First-principles data

HSE06 ΔSCF on r2SCAN+rVV10 geometries run on hydroxylated wurtzite ZnO(0001), with 5.6 bridging OH per nm², Cl atom (bonded to Si; accepting an H bond from O) of intact adsorbed SiH2Cl2, coverage 0.92 per nm² (remark: not checked against measurements; the slab has an unscreened polarization field; at best metastable, as a reacted form is lower; a bond of the surface opens) finished: core-level Cl 2p3/2 binding-energy shift (relative to Cl bonded to Si in gaseous SiH2Cl2) = -4.97 eV
r2SCAN ΔSCF on r2SCAN+rVV10 geometries run on bare, unpassivated (10-10) GaN, Cl atom (bonded to Ga of the surface) of reacted Cl2 (split into Cl (on N) and Cl (on Ga)), coverage 1.01 per nm² (remark: not checked against measurements; other products may be lower) finished: core-level Cl 2p3/2 binding-energy shift (relative to Cl bonded to Cl in gaseous Cl2) = -4.52 eV, initial-state part of the Cl 2p3/2 shift (relative to Cl bonded to Cl in gaseous Cl2) = -2.49 eV, final-state (screening) part of the Cl 2p3/2 shift (relative to Cl bonded to Cl in gaseous Cl2) = -2.03 eV
PBEsol ΔSCF on r2SCAN+rVV10 geometries run on bare zinc-blende ZnS(110), Cl atom (in Cl3Si; bonded to Si; one of 2 alike) of reacted SiCl4 (split into Cl3Si (on S and Zn) and Cl (on Zn)), coverage 0.82 per nm² (remark: not checked against measurements; other products may be lower) finished: core-level Cl 2p3/2 binding-energy shift (relative to Cl bonded to Si in gaseous SiCl4) = -1.64 eV
HSE06 ΔSCF on r2SCAN+rVV10 geometries run on bare alpha-Al2O3 (0001), Cl atom (bonded to Nb, and to Al of the surface; one of 3 alike) of intact adsorbed NbCl5, coverage 0.73 per nm² (remark: not checked against measurements; at best metastable, as a reacted form is lower) finished: core-level Cl 2p3/2 binding-energy shift (relative to Cl bonded to Nb in gaseous NbCl5, a mean over 5 such atoms) = -1.18 eV
RPBE ΔSCF on r2SCAN+rVV10 geometries run on bare Pt(111) surface, Cl atom (bonded to 3 Pt of the surface) of the adsorbed product of the step BCl3 → BCl2* + Cl*, coverage 0.94 per nm² (remark: not checked against measurements; the program warned about the relaxation's electronic state; the product may have lower forms) finished: core-level Cl 2p3/2 binding-energy shift (relative to Cl bonded to B in gaseous BCl3, after adding the adsorbate-free surface's work function) = -2.71 eV
r2SCAN ΔSCF on r2SCAN+rVV10 geometries run on (OH + H)/Si0.5Ge0.5(100) (Si–OH and Ge–H on each dimer, alternate sides of the row), Cl atom (bonded to Hf; one of 4 alike) of intact adsorbed HfCl4, coverage 0.82 per nm² (remark: not checked against measurements; one random arrangement of the alloy) finished: core-level Cl 2p3/2 binding-energy shift (relative to Cl bonded to Hf in gaseous HfCl4) = -2.04 eV, initial-state part of the Cl 2p3/2 shift (relative to Cl bonded to Hf in gaseous HfCl4) = -0.83 eV, final-state (screening) part of the Cl 2p3/2 shift (relative to Cl bonded to Hf in gaseous HfCl4) = -1.21 eV
r2SCAN ΔSCF on r2SCAN+rVV10 geometries run on Ir(111) surface with a 1/4 ML (2×2) oxygen overlayer in fcc hollow sites, Cl atom (bonded to Sn, and to Ir of the surface; one of 2 alike) of intact adsorbed SnCl4, coverage 0.98 per nm² (remark: not checked against measurements; at best metastable, as a reacted form is lower) finished: core-level Cl 2p3/2 binding-energy shift (relative to Cl bonded to Sn in gaseous SnCl4, after adding the adsorbate-free surface's work function) = -2.92 eV, initial-state part of the Cl 2p3/2 shift (relative to Cl bonded to Sn in gaseous SnCl4, after adding the adsorbate-free surface's work function) = -0.11 eV, final-state (screening) part of the Cl 2p3/2 shift (relative to Cl bonded to Sn in gaseous SnCl4, after adding the adsorbate-free surface's work function) = -2.81 eV
r2SCAN ΔSCF on r2SCAN+rVV10 geometries run on Ge(100)(2×1) with 0.5 ML OH and 0.5 ML H paired on each dimer, with OH confined to one side of the row, Cl atom (in Cl3Si; bonded to Si; one of 3 alike) of reacted SiHCl3 (split into Cl3HOSi (with OH from the slab, with no bond to the surface) and H (on Ge)), coverage 0.78 per nm² (remark: not checked against measurements; other products may be lower) finished: core-level Cl 2p3/2 binding-energy shift (relative to Cl bonded to Si in gaseous SiHCl3) = -1.55 eV, initial-state part of the Cl 2p3/2 shift (relative to Cl bonded to Si in gaseous SiHCl3) = -0.29 eV, final-state (screening) part of the Cl 2p3/2 shift (relative to Cl bonded to Si in gaseous SiHCl3) = -1.26 eV